Computed values

Formula  Symmetry  Case  Theory  Remark  Result  lab value
AlCu2Sc4Zn  R-3m, No. 166  -  N12  -  density of states within about 0.4 eV of the Fermi energy 0.896 states/eV per atom  -
Hf4S3Zr2  P-1, No. 2  -  HSE06  -  heat of formation -1.17 eV atom⁻¹  -
stannite CdCu2SiTe4  I-42m, No. 121  -  rev-vdW-DF2  -  calculated largest Eg near the Fermi energy 0.348 eV; calculated ε(lowest unoccupied) − ε(highest occupied) 0.348 eV  -
Cu2InO4  I41/a, No. 88  neutral antisite indium on the copper sublattice (In_Cu), 28-atom supercell  r2SCAN  -  density of states within about 0.4 eV of the Fermi energy 0.211 states/eV per atom; spin polarization P close to the Fermi level 80.80 %; total spin moment per cell 4 μB; maximum site-projected spin moment 0.518 μB  -
CsCuRb4Sb2  R-3m, No. 166  -  PBEsol  -  mixing energy relative to Cs5CuSb2 and Rb5CuSb2 in the R-3m structure -7.382 meV per atom; hole conductivity effective mass (directional harmonic mean) 0.875 m₀  -
LaScZn2  P4/mmm, No. 123  -  PBEsol  -  average volume per atom 21.2 Å³ per atom  -
Sb2SnTe4  R-3m, No. 166  antimony-site titanium (Ti_Sb), 1 of 8 replaced  PBEsol+SOC  doubtful: the moment doesn't fit the electron count, so bands are partly filled on this k-mesh  total spin moment per cell 0.888 μB; maximum site-projected spin moment 0.736 μB; maximum absolute m_orb over all atomic sites 0.095 μB  -
I4LiY  P2/m, No. 10  two-dimensional crystal, number of layers: 1  r2SCAN+D3(BJ)  -  energy of cleavage 0.17 J m-2  -
OPbS  P213, No. 198  -  OFR2  doubtful: it includes the strain energy of another functional's geometry  mixing energy relative to PbO2 and PbS2 in the Pa-3 structure 233.9 meV per atom  -
MgP2Zn2  -  thin (11-20)-oriented layer, film thickness ~8 Å, plane indexed on the ordered lattice  HSE06  -  E_vac − E_VBM 4.98 eV  -
niobium(001) slab  Cccm, No. 66  4.8 Å thick film  PET-OMat-S (machine-learned potential)  -  γ_surf 2.01 J m-2  Nb (Im-3m): mean surface energy 2.1 J/m² (high temperature, printed temperature unit doubtful)
Ca2Rh3RuSi4  P-4m2, No. 115  rhodium-site iridium (Ir_Rh) (site 2 of 3), 1 of 12 replaced  r2SCAN  -  cell length a 4.103 Å; c-axis length 9.919 Å; average distance from the impurity site to the 4 nearest atoms 2.383 Å; atomic volume change ΔΩ/Ω0 0.010 %  -
PtSb2Zr6  P31m, No. 157  antimony-site indium (In_Sb), 1 of 12 replaced  MACE-MPA-0 (machine-learned potential)  -  substitution energy E_sub 1.29 eV  -
CaGaScZn  F-43m, No. 216  -  LDA  doubtful: it includes the strain energy of another functional's geometry  heat of formation -0.39 eV atom⁻¹  -
Al2Ga3P3Sb2(11-20) slab  R3m, No. 160  8.1 Å thick film  r2SCAN  -  E_vac − E_VBM 5.23 eV  -
FeNi2Rh  P4/mmm, No. 123  neutral antisite rhodium on the iron sublattice (Rh_Fe), supercell size: 32 atoms, reference: pure elements  r2SCAN+rVV10  doubtful: it includes the strain energy of another functional's geometry  formation enthalpy 0.80 eV  -